DFT results

formula  system  theory  remark  result
reaction Ru(hfac)(CO)* → Ru(hfac)* + CO* on Ru(0001)  hfac: hexafluoroacetylacetonate  harmonic transition-state theory on optB88-vdW//rev-vdW-DF2  the same calculation in rev-vdW-DF2 missed its lab check on barriers  log10(k<sub>f</sub>/s⁻¹) at 200 °C 8.5; log10(k<sub>f</sub>/s⁻¹) at 300 °C 9.1; log10(k<sub>f</sub>/s⁻¹) at 400 °C 9.6; log₁₀(k_−1/s⁻¹), reverse step, per site with θ = 1 for each reacting adsorbate, T = 300 °C 9.8
amorphous InGaZnO<sub>4</sub> with a low mass density of 5.24 g cm⁻³  O atom (bonded to 2 In, 1 Ga and 1 Zn; 2.93 Å from the defect) at interstitial H (charge -1; as H on metal; nearest metals Ga at 1.6 Å, Zn at 1.8 Å, Ga at 3.0 Å, Zn at 3.2 Å and Ga at 3.3 Å)  r2SCAN  not checked against measurements; a learned potential made the glass; usually not the lowest form at this charge; without the cell's charged background, about 0.2 eV higher per unit of positive charge; with the core hole its sign may differ  initial-state O 1s core-level shift (CLS) from the mean O binding energy in the defect-free film 0.17 eV; initial-state chemical shift of the O 1s XPS binding energy from the same atom's defect-free value 0.08 eV
gaseous Ti(CF3)Cl3  name: trichloro(trifluoromethyl)titanium  ωB97X-D3(BJ)  -  ZPE 0.485 eV; smallest harmonic wavenumber 50 1/cm; highest ν<sub>harm</sub> 1174 1/cm
Y + Pd system (two neutral atoms in free space)  lowest-energy state found, zero impact parameter, as a function of c.m. collision energy  scalar-relativistic Hartree-Fock  not checked against measurements  minimum internuclear distance at a collision energy of 1000 eV 0.677 angstrom; minimum internuclear distance at a collision energy of 3000 eV 0.4783 angstrom